DFT results

C10H11N3O3 in Cc | r2SCAN+rVV10 | bulk/shear modulus ratio 2.01 | vl 4.06 km/s | transverse acoustic velocity 2.22 km/s | mean sound speed 2.47 km/s | Debye characteristic temperature 356 K | glass limit of κ_lat 1.1 W/(m K)
Rb8Ni3O8 in C2/m | r2SCAN+U | E above hull 25 meV/atom | density ρ 3.74 g/cm3